Computed values

crystal  symmetry  functional  magnetic moment [μB/atom]
Cs3EuCl6  #14  PBE  0.60
CoRuF6  #2  r2SCAN+U  0.00